Compound & Space group & Case & Theory & Remark & Result \\
\hline
PuSn3 & Pm-3m, no. 221 & - & LDA & not the ground state & net moment 1.34 μB per atom \\
La2Al2Pb3Ge & P3m1 & -1.6% uniaxial strain along [11-20] & r2SCAN & - & calculated band gap 0.00 eV \\